Calculated properties

When NpBi3Tl3Se8 in R-3m is calculated with HSE06, the theoretical band gap E_g is 0.9 eV.